Computed values

Compound	Space group	Functional	Result
monoclinic BaCoF4	Cc, no. 9	r2SCAN+U	barium 5p occupation number per atom 5.9; normalized first moment of the occupied Ba 5p projected density of states about the VBM -10.63 eV; cobalt 3d occupation number per atom 7.1; normalized first moment of the occupied Co 3d projected density of states about the VBM -2.16 eV; fluorine 2p occupation number per atom 5.8; normalized first moment of the occupied F 2p projected density of states about the VBM -3.61 eV
orthorhombic LaAu10Zn2	Fmmm, no. 69	r²SCAN	lanthanum 5d occupation number per atom 2.1; occupied La 5d band center relative to the Fermi level -3.50 eV; lanthanum 4f occupation number per atom 0.2; occupied La 4f band center relative to the Fermi level -2.53 eV; gold 5d occupation number per atom 9.7; occupied Au 5d band center relative to the Fermi level -4.57 eV
orthorhombic YRhGa2	Cmcm, no. 63	r²SCAN	yttrium 4d occupation number per atom 2.0; occupied Y 4d band center relative to the Fermi level -2.58 eV; rhodium 4d occupation number per atom 8.4; occupied Rh 4d band center relative to the Fermi level -2.50 eV; gallium 4s occupation number per atom 1.1; occupied Ga 4s band center relative to the Fermi level -6.74 eV
orthorhombic Mn2Pt5In	Pbam, no. 55	r²SCAN	indium 5p occupation number per atom 2.4; occupied In 5p band center relative to the Fermi level -4.31 eV
triclinic C30H22Cl2N2O4Pt	P-1, no. 2	r2SCAN+rVV10	nitrogen 2p occupation number per atom 3.9; normalized first moment of the occupied N 2p projected density of states about the VBM -7.12 eV; hydrogen 1s occupation number per atom 0.6; normalized first moment of the occupied H 1s projected density of states about the VBM -6.36 eV; platinum 5d occupation number per atom 8.6; normalized first moment of the occupied Pt 5d projected density of states about the VBM -1.51 eV
K3Mn2I2Cl5	I4/mmm	r2SCAN+U+rVV10	potassium 3p occupation number per atom 6.0; normalized first moment of the occupied K 3p projected density of states about the VBM -12.48 eV; manganese 3d occupation number per atom 5.2; normalized first moment of the occupied Mn 3d projected density of states about the VBM -3.02 eV; iodine 5p occupation number per atom 5.7; normalized first moment of the occupied I 5p projected density of states about the VBM -0.75 eV
monoclinic Cs2HfW3O12	C2, no. 5	r²SCAN	cesium 5p occupation number per atom 6.0; normalized first moment of the occupied Cs 5p projected density of states about the VBM -6.19 eV; hafnium 5d occupation number per atom 1.7; normalized first moment of the occupied Hf 5d projected density of states about the VBM -2.76 eV; tungsten 5d occupation number per atom 3.1; normalized first moment of the occupied W 5d projected density of states about the VBM -4.01 eV
Fe2RhPd5	Pbam	r²SCAN	iron 3d occupation number per atom 6.4; occupied Fe 3d band center relative to the Fermi level -3.93 eV; rhodium 4d occupation number per atom 8.3; occupied Rh 4d band center relative to the Fermi level -2.44 eV; palladium 4d occupation number per atom 9.3; occupied Pd 4d band center relative to the Fermi level -3.10 eV
monoclinic V2Ni6Pd	C2/m, no. 12	r²SCAN	vanadium 3d occupation number per atom 3.9; occupied V 3d band center relative to the Fermi level -2.42 eV; nickel 3d occupation number per atom 8.8; occupied Ni 3d band center relative to the Fermi level -2.04 eV; palladium 4d occupation number per atom 9.2; occupied Pd 4d band center relative to the Fermi level -4.07 eV
tetragonal ordered Ga0.2Al0.8	I4/mmm, no. 139	r²SCAN	gallium 4s occupation number per atom 1.2; occupied Ga 4s band center relative to the Fermi level -5.67 eV; gallium 4p occupation number per atom 2.0; occupied Ga 4p band center relative to the Fermi level -4.49 eV; aluminum 3p occupation number per atom 2.0; occupied Al 3p band center relative to the Fermi level -4.60 eV
Ba2CaCuFe2F14	C2/c	r2SCAN+U	fluorine 2p occupation number per atom 5.7; normalized first moment of the occupied F 2p projected density of states about the VBM -2.56 eV
monoclinic MnIn(BF4)F2	C2, no. 5	r2SCAN+U	boron 2p occupation number per atom 0.8; normalized first moment of the occupied B 2p projected density of states about the VBM -8.25 eV; fluorine 2p occupation number per atom 5.6; normalized first moment of the occupied F 2p projected density of states about the VBM -5.27 eV